Calculations on tetragonal FeCu2Al4 (I4/mmm) with EV93 yield a density of states within about 0.4 eV of the Fermi energy of 0.486 states/eV per atom.

Calculations on Pd substituting for Ni in FeNiAu2 (P4mm) (1 in 8) with DFT (PBEsol) yield a density of states within about 0.4 eV of the Fermi energy of 0.755 states/eV per atom, a spin polarization P close to the Fermi level of -55.92 %, a cell spin magnetic moment of 26.51 Bohr magnetons and a largest local magnetic moment (spin contribution) of 2.822 Bohr magnetons.

With DFT (r2SCAN), we obtain for Ag substituting for Cu (site 1 of 4) in Cu10Sn3 (P63/m) (1 in 20) a density of states within about 0.4 eV of the Fermi energy of 0.214 states/eV per atom.

Calculations on a neutral Bi-on-Sc antisite (site 2 of 2) in Sc2BiTe (R3m) (28-atom cell) with DFT (r2SCAN) yield a density of states within about 0.4 eV of the Fermi energy of 0.585 states/eV per atom.

Calculations on a substitutional cobalt impurity at the chromium site in tetragonal CrAu6In (P4/mmm) (1 out of 4) with hybrid DFT (HSE06) (remark: not the ground state) yield a density of states within about 0.4 eV of the Fermi energy of 0.280 states/eV per atom, a spin polarization P close to the Fermi level of 8.48 %, a cell spin magnetic moment of 15.27 Bohr magnetons and a largest local magnetic moment (spin contribution) of 4.166 Bohr magnetons.

With MVS, we obtain for a substitutional chlorine impurity at the selenium site (site 2 of 2) in monoclinic In5Se6 (C2/m) (16.7% Cl doping) a density of states within about 0.4 eV of the Fermi energy of 0.016 states/eV per atom.

Calculations on a neutral helium interstitial in Th3P4-type La3Te4 (28-atom host supercell) with DFT (r2SCAN) yield a density of states within about 0.4 eV of the Fermi energy of 0.758 states/eV per atom.

Calculations on Ni substituting for Al (site 1 of 3) in AgAl5 (P-3m1) (1 in 20) with hybrid DFT (HSE06) (remark: doubtful) yield a density of states within about 0.4 eV of the Fermi energy of 0.267 states/eV per atom.

Calculations on the neutral barium vacancy (4-fold site) in triclinic Ba5As2 (P-1) (28-atom host supercell) with DFT (PBEsol) yield a density of states within about 0.4 eV of the Fermi energy of 0.965 states/eV per atom.

Calculations on a substitutional molybdenum impurity at the vanadium site (next to 4 Al and 8 V) in monoclinic V5Al3 (C2/m) (1 out of 20) with r²SCAN+SOC yield a density of states within about 0.4 eV of the Fermi energy of 0.777 states/eV per atom.

With mBEEF, we obtain for a substitutional nitrogen impurity at the carbon site in hexagonal Nb4InC2Se (P-6m2) (12.5% N doping) a density of states within about 0.4 eV of the Fermi energy of 0.435 states/eV per atom.

With SG4, we obtain for orthorhombic Li6Zn5Sn (Immm) a density of states within about 0.4 eV of the Fermi energy of 0.262 states/eV per atom.

Calculations on a neutral Cu-on-Zr antisite (8-fold site) in Zr4RhCu3 (R-3m) (32-atom cell) with DFT (r2SCAN) yield a density of states within about 0.4 eV of the Fermi energy of 0.802 states/eV per atom.

With OFR2, we obtain for a neutral Nb vacancy (site 3 of 3) in TiNb2N3 (P-6m2) (48-atom cell) a density of states within about 0.4 eV of the Fermi energy of 0.366 states/eV per atom.

With DFT (r2SCAN), we obtain for the neutral tin vacancy (next to 6 Cu and 2 Ni) in rhombohedral AgCuNiSn (R-3m) (32-atom host supercell) a density of states within about 0.4 eV of the Fermi energy of 0.400 states/eV per atom.

With vdW-DF3-opt1, we obtain for a substitutional germanium impurity at the aluminum site in tetragonal Ta2WAl (P4/mmm) (1 out of 8) a density of states within about 0.4 eV of the Fermi energy of 0.616 states/eV per atom.